When an ordered monolayer of the alcohol C12H26O (R-OH → RO* + ½ H2, R = dodecyl) on bare Cu(100) is calculated with optB88-vdW on rev-vdW-DF2 geometries (remark: this kind of calculation missed its lab check), the packing density with the lowest energy per molecule among 3.94, 4.51 and 5.26 is 5.26 molecules/nm².
When the point defect B(In) in ordered In0.25Al0.75P in P-43m, no. 215 (ordered alloy, at the chemical-potential limit that minimizes the defect formation energy, μ_B = -0.26 eV and μ_In = -0.05 eV referenced to the elements) is calculated with r2SCAN with HSE06 band edges (remark: not checked against measurements), the formation energy (charge +2, Fermi level at VBM) is 2.16 eV, the formation energy (charge 0, Fermi level at VBM) is 1.50 eV and the midgap formation energy is 1.50 eV.
We ran r2SCAN on r2SCAN+rVV10 geometries on an I atom (in I3Ti; bonded to Ti) of reacted TiI4 (split into I3Ti (on Co and Si) and I (on Co and Si)) on pristine CoSi2(111) terminated by a complete Si–Co–Si triple layer (0.91 nm⁻² coverage) (remark: other products may be lower) and found that its atoms-in-molecules (AIM) charge on I in the ground state is -0.50 e, its Bader atomic charge q(I) in the core-hole final state, hole charge counted is 0.02 e and its extra electrons in the adsorbate's Bader volumes with the core hole relative to the ground state (overestimate of charge transfer) is 0.74.
When a metal with a share of the trapped electrons at an O vacancy (charge 0) in amorphous multicomponent oxide with In, Ga and Zn cations in a mole ratio of 1:3:6 is calculated with DFT-r2SCAN (remark: such values missed their lab check, which had only other elements; a learned potential made the glass; some sites may ionize in a larger cell), the mean absolute ¹¹⁵In NQCC (C_Q) for 5 sites occupied by In is 267 MHz, the smallest ¹¹⁵In NMR quadrupolar coupling magnitude C_Q among 5 sites where the atom in question is indium is 182 MHz, the maximum magnitude of the ¹¹⁵In quadrupolar coupling constant C_Q over 5 In sites is 334 MHz and the ¹¹⁵In C_Q magnitude std. dev. (1σ, 5 In sites) is 62 MHz.
When a Ga atom (bonded to 4 O; 3.92 Å from the defect) at an O vacancy holding two H (charge +2; as one H on metal and a hydroxyl; the missing O was bonded to 2 In and 2 Zn; nearest metals In at 2.1 Å, In at 2.1 Å, Zn at 2.2 Å, Zn at 2.5 Å and Ga at 3.4 Å) in a-InGaZnO4 obtained at a quenching rate of 3 K ps⁻¹ is calculated with LAK on r2SCAN geometries (remark: such values missed their lab check; a learned potential made the glass), the C_Q (e²qQ/h) of ⁷¹Ga is -14.5 MHz.
We ran DFT (LDA) on rock salt AlN with Mg on 25% of the cation sites and Sn on 25% of the cation sites (stress-free, one quasi-random Al24Mg12Sn12N48 cell) (remark: the same calculation in r2SCAN+rVV10 missed its lab check) and found that its E − E_wz is 172.6 meV per formula unit.
We ran RPBE on rescaled r2SCAN geometries on a free-standing 0.66 nm thick (001) film of Al3Hf in I4/mmm (D022 structure, 3 atomic layers, both faces Al-terminated) and found that its N(E_F) is 0.492 states/(eV atom).
When a surface Zr atom (bonded to 6 O, and to F of the adsorbate; 1.6 Å below the adsorbate-free surface's top heavy atom; one of 3 alike) beside the adsorbed product of the step WF5* → WF4* + F* (earlier: WF6 dissociates at its bond to F) on pristine monoclinic ZrO2(-111) (0.75 nm⁻² coverage) is calculated with PBEsol ΔSCF on r2SCAN+rVV10 geometries (remark: its lab check passed, but had no case like this; the product may have lower forms; less sure for a transition metal in a compound), the Zr 3d5/2 binding energy shift relative to the substrate peak is 0.28 eV.
We ran HSE06 at r2SCAN's lattice on the N(C)–Ge(C) pair in cubic diamond (C) (charge -1, Cs symmetry, local vibrational mode: the only one) and found that its ω_harm is 1491 cm⁻¹.
We ran optB86b-vdW on r2SCAN geometries on Hf diffusion by exchange with a vacancy in ZrN in Fm-3m, no. 225 (substituting for Zr, as a complex with a vacant Zr site) (remark: not checked against measurements; activation energies built on it missed their lab check) and found that its migration barrier in all three dimensions is 4.58 eV and its highest transition-state energy among the impurity hops, referenced to the ground-state impurity–vacancy complex is 4.58 eV.
When an F atom (in F5W; bonded to W; one of 2 alike) of the adsorbed product of the step WF6 → WF5* + F* on clean MgO(100) (0.71 nm⁻² coverage) is calculated with r2SCAN ΔSCF on r2SCAN+rVV10 geometries (remark: not checked against measurements; the product may have lower forms), the F 1s XPS chemical shift referenced to the F atom bonded to W in the free WF6 molecule is -4.48 eV, the F 1s CLS in the initial-state approximation, relative to F bonded to W in isolated WF6 molecules is -3.50 eV and the final-state contribution to the F 1s core-level shift relative to F bonded to W in gas-phase WF6 is -0.98 eV.
We ran RPBE//rev-vdW-DF2 on the reaction Si2H6* → SiH3SiH2* + H* on Si-terminated NiSi2(111) precovered with 9.5 Cl per nm² (1.15 nm² cell) (remark: the surface itself rearranges; the layer rearranges into a higher form than its reference, and a lower one may exist; it binds differently on the clean surface) and found that its change in transition-state energy from the clean surface, with both energies relative to the gas is 1.86 eV.
We ran r2SCAN-D4/SMD//B3LYP-D4 on the aqueous cleavage of the Si-N bond of SiF3-N(SiH3)2 (a cluster model of silicon nitride) by F⁻ (1 further explicit water, etchant at 1 mol/L, associative path) (remark: this method missed its lab check; in ωB97M-V/SMD it lies below a neighboring minimum, so is no barrier from that side; with so few waters the separated reactants lie too high, so the etchant seems too reactive) and found that its ΔG‡(TS1) vs. separated reactants (Si–F formation, 25 °C) is 25.7 kJ/mol.
When wurtzite ZnO with 4.17% Na and 4.17% Al on the cation sublattice (zero stress, one Zn44Na2Al2O48 SQS supercell, coherent switching path through the planar layered-hexagonal structure) is calculated with HSE06 on r2SCAN+rVV10 geometries, the theoretical energy band gap (at the transition state) is 2.67 eV.
When the O(Se)–O(Se) pair in 2H-WSe2 in P63/mmc, no. 194 (2H polytype at the experimental lattice, D3h defect in the 0 charge state) is calculated with DFT-r2SCAN, the average O–W distance over 3 neighbors for the second of the defect's two O atoms is 2.067 angstrom, the ⟨d(O–W)⟩ over 3 W neighbors of one of the defect's two O atoms is 2.067 angstrom and the net μ_spin is 0 μB.
We ran r2SCAN+rVV10 on the reaction Mg* + 2 F* + 2 Hdmae(g) → Mg vacancy + Mg(dmae)2(g) + 2 HF(g) (dmae = 2-dimethylaminoethoxide) at a top Mg atom (originally bonded to 5 F) on (110) MgF2 (1.58 nm² supercell) (remark: this method missed its lab check on which materials etch) and found that its ΔE_rxn per atom removed (overall reaction) is 6.04 eV.
We ran DFT-PBEsol on the band of the bend of OH bonded to Si (mixed with the Si-O stretch of OH bonded to Si; motion of the slab's own bonds; one mode per cell) at the reacting site before the step O-H* + Si(nPr)Cl3 → O-Si(nPr)Cl2* + HCl on SiO2(101) (α-cristobalite, 4.9 single silanols/nm²) (1.6 nm² surface cell) (remark: not checked against measurements) and found that its IR intensity per cell with the field normal to the surface is 11 km/mol.
We ran rev-vdW-DF2 on CHOH adsorbed on Mo(110) already carrying 1.7 C6H6 adsorbates per square nanometre (supercell area of 1.75 nm²) and found that its net QTAIM charge on the adsorbate is -0.85 e, its change in work function due to adsorption is -0.03 eV and its maximum harmonic vibrational wavenumber of the adsorbate is 3437 cm⁻¹.
We ran rev-vdW-DF2 on solid Tb(thd)3(C7H10N2) (C7H10N2 has SMILES CN(C)c1ccncc1) (molecular crystal, P21, Z = 2 (primitive cell)) (remark: this method missed its lab check on differences between like compounds; this functional's sublimation energies depend on the pseudopotentials) and found that its ΔE_sub (static, no vibrations) is 218.5 kJ/mol, its ΔH_subl at 298 K (est., static energy less 2RT) is 213.5 kJ/mol, its ΔE (crystal → unrelaxed gas-phase molecules) is 239.9 kJ/mol and its energy of the gas-phase optimised molecule relative to the isolated molecule in its crystal conformation is -21.5 kJ/mol.
When Mn substituting for Ti at the coincidence interface of C54 TiSi2(001) with Ti-terminated TiN(111) (one solute atom in 1.38 nm², cells matched 7:19 at the surfaces, in-plane twist 4.2°, TiN strains -3.1% and -3.6%, abc setting ordered shortest to longest) is calculated with DFT-r2SCAN (remark: not checked against measurements; an idealized interface, with no sites tried inside the TiN; the host has moments that may be an artifact; the interface was relaxed in a higher electronic state), the minimum segregation energy over all sites, relative to a substitutional site in bulk TiSi2 (negative if bound) is -0.98 eV.
When dicobalt hexacarbonyl tert-butylacetylene adsorbed on bare Si(100), with buckled dimers (p(2×2)) (non-dissociative adsorption, θ = 0.42 nm⁻²) is calculated with r2SCAN+rVV10 (remark: partly dissociated, with a bond stretched by over 18%), the shift in the local vacuum level above the surface upon adsorption is -0.01 eV.
When a substrate-free Hf0.5Zr0.5O2 film 6 cation layers thick, cut parallel to the (111) plane of the monoclinic P21/c crystal (Hf and Zr in alternate planes, bare, doped with 2 N for O and 1 O vacancy per 49 Å² cell, dopants in the outermost cation layer) is calculated with PBEsol on r2SCAN+rVV10 geometries (remark: the same calculation in r2SCAN+rVV10 missed its lab check), the segregation energy E_seg relative to the slab center (negative = favorable) is -0.533 eV per N.
We ran r2SCAN molecular dynamics on the recoil ejection of TiF from the surface of F-modified TiN(100) (8.4 F nm⁻² added to the bare surface) (single 10.97 eV recoil event, entire TiF fragment knocked perpendicularly away from the surface, initially held by 5 Ti–N bonds with its Ti atom 1.77 Å lower than the highest atom, lateral cell area 0.71 nm², 0 K) and found that its magnetic moment enclosed by the atom-centred spheres of the TiF at a simulation time of 9.38 fs is 0.00 μB, its magnetic moment enclosed by the atom-centred spheres of the TiF at a simulation time of 19.57 fs is 0.78 μB, its magnetic moment enclosed by the atom-centred spheres of the TiF at a simulation time of 30.59 fs is 1.13 μB, its magnetic moment enclosed by the atom-centred spheres of the TiF at a simulation time of 43.28 fs is 1.60 μB, its magnetic moment enclosed by the atom-centred spheres of the TiF at a simulation time of 55.18 fs is 1.74 μB and its magnetic moment enclosed by the atom-centred spheres of the TiF at a simulation time of 70.03 fs is 1.72 μB.
We ran r2SCAN+rVV10 on the reaction AsH3(g) + Cl* → AsH2* + HCl(g) (exchange with a surface group; the molecule's H atom bonds to the surface group's Cl atom, and the rest of the molecule stays on the surface) at a surface Ga atom on otherwise clean GaAs(111)A-2×2 (a neighbouring As bears H, 1.66 nm² cell) and found that its Bader net atomic charge on the reacting Ga atom, transition state is 0.84 e, its Bader net atomic charge on the reacting Cl atom, transition state is -0.48 e, its Bader net atomic charge on the reacting As atom, transition state is 0.18 e and its Bader net atomic charge on the reacting H atom, transition state is 0.26 e.
When Mo on Ge's site in rutile GeO2 in P42/mnm (charge 0, spin 1, about D2h symmetry, nucleus: Ge with 6 O at 1.86 to 1.92 Å, 2.92 Å from the atom with the most spin, mean of 2 alike) is calculated with DFT-HSE06 (remark: the isotropic part lacks core polarization), the ⁷³Ge Fermi contact hyperfine interaction is -20.4 MHz and the anisotropic ⁷³Ge hyperfine coupling constant b (A∥ = a + 2b) is -0.28 MHz.
When the etch step (*Ge)(*GeH)Ge(OH)2 + H2O(g) + H2O(g) → (*Ge)Ge(OH)3 + *GeH2 + H2O(g) (H2O breaking the Ge-Ge chain bond, with a second H2O as the proton's relay; once the site has reacted with 1 H2O) on hydrogen-terminated germanium (110) with one Ge-H bond per top-layer atom (cell area 1.36 nm²) is calculated with HSE06-D3(BJ)//r2SCAN+rVV10 (remark: its k-points omit Γ, so the gap may be too wide; the saddle covers only a later part of the step), the theoretical electronic band gap of the thin slab in the transition structure, with surface states included is 1.70 eV.
When a Cl atom (bonded to Mo, and to 3 Co of the surface) of intact adsorbed MoOCl4 on clean Co(0001) (1.19 nm⁻² coverage) is calculated with RPBE ΔSCF on r2SCAN+rVV10 geometries (remark: not checked against measurements; at best metastable, as a reacted form is lower), the ΔBE(Cl 2p3/2) vs. Cl bonded to Mo in MoOCl4(g) (adsorbate-free surface work function Φ added) is -2.07 eV.
We ran r2SCAN+rVV10 on rev-vdW-DF2 geometries on an ordered monolayer of the carboxylic acid C13H23F3O2 (R-COOH → RCOO* + H*, R = 12,12,12-trifluorododecyl, H* on a surface anion) on bare anatase TiO2(101) (3.45 molecules per nm², 2 per cell) (remark: this kind of calculation missed its lab check; such changes were mostly too negative) and found that its work function shift ΔΦ on coating (vacuum-level step, excluding band bending) is -0.33 eV.
We ran r2SCAN with a full core hole on an O atom (of a hydroxyl; neighbours Ga at 1.98 Å (which has 5 O), Ga at 2.10 Å (5 O), In at 2.14 Å (6 O); H at 1.005 Å; 1.01 Å from the defect) at interstitial H (charge +1; as a hydroxyl; nearest metals Ga at 2.5 Å, Ga at 2.6 Å, In at 2.7 Å, In at 2.8 Å and In at 2.9 Å) in amorphous In-Ga oxide (In:Ga = 2:1) (remark: such values missed their lab check; a learned potential made the glass) and found that its E_onset(with defect) − E_onset(without defect) for the same atom's O K-edge absorption is 1.92 eV and its centre-of-gravity shift of the O K-edge absorption spectrum with respect to the same atom in the defect-free cell is 1.26 eV.
When an ordered monolayer of the silanetriol C11H24O3Si (O-H* + R-Si(OH)3 → O-Si(OH)2R* + H2O, R = undec-10-enyl) on α-Al2O3(0001) (hydroxylated, 15.3 μ-OH/nm²) (grafting density 5.11 molecules/nm², 1 per simulation cell) is calculated with rev-vdW-DF2 (remark: this kind of calculation missed its lab check; such tilts were far too large; the silanes aren't cross-linked), the θ_tilt of the chains (vs surface normal) is 2 degrees.
When a SiHI2 adsorbate on Si-terminated NbSi2(10-12) bearing 5.2 I atoms nm⁻² (supercell area of 1.53 nm²) is calculated with rev-vdW-DF2 (remark: the surface itself rearranges), the shortest Si-Si bond length at the adsorbate/surface interface is 2.40 angstrom, the r_max(I–Si), adsorbate-internal bonds is 2.49 angstrom and the intra-adsorbate Si–H bond length is 1.49 angstrom.
When W substituting for Si at the C-core basal-plane 30° Shockley partial in SiC in P63mc, no. 186 (4H polytype, Burgers vector 1/3⟨1-100⟩, line along ⟨11-20⟩, glide plane (0001), core structure: glide set, with its core atoms paired along the line, one defect per 12.3 Å of line) is calculated with DFT-r2SCAN, the distance between tungsten and its closest atom in the bulk, charge +1 is 1.98 angstrom, the Löwdin partial charge of W in the bulk for the +1 charge state is 1.18 e and the Hirshfeld moment on the W atom in the bulk crystal (q = +1) is 0.67 μB.